B2GP-PLYP-D3(BJ)//ωB97X-D3(BJ) run on the gas-phase ion-pair formation e⁻ + SiF3(OSiH3) → SiF2(OSiH3)⁺ + F⁻ + e⁻ (remark: not checked against measurements) finished: thermodynamic threshold energy at 0 K = 11.46 eV